Relaxed structures from a DFT study of Co(CO)3(NO) adsorbed on Co/Si-terminated CoSi(100) precovered with 6.8 Cl per nm²

They can include metastable forms and reference structures, such as a clean host or a free molecule. Learned potentials proposed many of the starting structures, and made any amorphous part.

A slab (C3Cl8Co49NO4Si48), relaxed in rev-vdW-DF2 with the first 48 atoms held:
113
Lattice="12.4992 0 0 -3.1248 9.3744 0 0 0 27.5" pbc="T T F"
Co 0 2.219 6
Co 6.25 2.219 6
Co 3.125 5.344 6
Co 9.374 5.344 6
Co 0 8.469 6
Co 6.25 8.469 6
Si 0.983 0 6.055
Si 7.232 0 6.055
Si 4.107 3.125 6.055
Si 10.357 3.125 6.055
Si 0.983 6.25 6.055
Si 7.232 6.25 6.055
Si 4.687 0.58 6.874
Si 10.937 0.58 6.874
Co 2.468 1.562 6.929
Co 8.718 1.562 6.929
Si 1.562 3.704 6.874
Si 7.812 3.704 6.874
Co -0.657 4.687 6.929
Co 5.593 4.687 6.929
Si -1.562 6.829 6.874
Si 4.687 6.829 6.874
Co 2.468 7.812 6.929
Co 8.718 7.812 6.929
Co 4.687 2.468 8.21
Co 10.937 2.468 8.21
Co 1.562 5.593 8.21
Co 7.812 5.593 8.21
Co -1.562 8.718 8.21
Co 4.687 8.718 8.21
Si 0.58 1.562 8.264
Si 6.829 1.562 8.264
Si 3.704 4.687 8.264
Si 9.954 4.687 8.264
Si 0.58 7.812 8.264
Si 6.829 7.812 8.264
Co 5.344 0 9.138
Co 11.594 0 9.138
Si 3.125 0.983 9.084
Si 9.374 0.983 9.084
Co 2.219 3.125 9.138
Co 8.469 3.125 9.138
Si 0 4.107 9.084
Si 6.25 4.107 9.084
Co -0.906 6.25 9.138
Co 5.344 6.25 9.138
Si 3.125 7.232 9.084
Si 9.374 7.232 9.084
Co 0.023 2.212 10.407
Co 6.263 2.246 10.41
Co 3.118 5.342 10.428
Co 9.367 5.347 10.439
Co 0.02 8.469 10.412
Co 6.266 8.456 10.418
Si 4.107 3.142 10.488
Si 10.361 3.123 10.466
Si 7.221 6.226 10.537
Si 0.99 6.253 10.499
Si -2.131 9.362 10.473
Si 4.106 9.357 10.468
Si 10.973 0.527 11.297
Si 4.7 0.574 11.297
Co 2.481 1.522 11.333
Co 8.74 1.513 11.299
Si 1.577 3.652 11.303
Si 7.837 3.696 11.321
Co -0.653 4.68 11.343
Si -1.535 6.799 11.313
Co 2.485 7.793 11.324
Co 5.633 4.669 11.37
Si 4.635 6.798 11.364
Co 8.743 7.76 11.371
Co 10.954 2.419 12.532
Co 4.683 2.478 12.565
Co -1.495 8.698 12.561
Co 4.752 8.751 12.571
Si 6.812 1.615 12.692
Co 1.555 5.505 12.654
Si 6.828 7.804 12.731
Si 0.604 1.487 12.792
Si 10 4.614 12.776
Si 3.733 4.676 12.801
Co 7.823 5.541 12.764
Si 0.637 7.916 12.757
Co 2.225 2.998 13.442
Co 8.489 3.012 13.385
Co 2.298 9.364 13.401
Si 9.487 0.879 13.512
Si -0.021 3.879 13.466
Co 5.337 6.184 13.453
Si 9.508 7.199 13.536
Co 8.495 9.263 13.508
Co -0.874 6.215 13.602
Si 3.266 0.923 13.7
Si 6.272 3.951 13.688
Si 3.688 7.737 14.303
N 1.586 5.907 14.406
O 2.416 6.684 15.032
Cl 8.338 6.11 15.059
Cl 8.812 1.811 15.375
C -1.072 6.566 15.362
Co 0.37 4.995 15.532
Cl 11.769 0.177 15.645
Cl 2.958 9.341 15.644
Cl 2.856 0.395 15.698
Cl 1.97 3.332 15.652
Cl 5.859 3.583 15.729
Cl 5.174 6.861 15.678
O -1.532 7.083 16.305
C -0.858 4.023 16.402
O 10.885 3.438 17.027
C 0.953 5.826 17.082
O 1.319 6.274 18.064
